Computed values

Calculations on a (100) slab of CuIr$_2$O$_6$ [P4$_2$/mnm, tetragonal] (d$_{slab}$ = 4.5 Å) with r2SCAN yield a surface energy σ of 1.69 J m-2.
With SG4, we obtain for the (100) surface of SrMg2PtGe [I4mm] (8.8 Å film) a surface energy σ of 1.07 J m-2.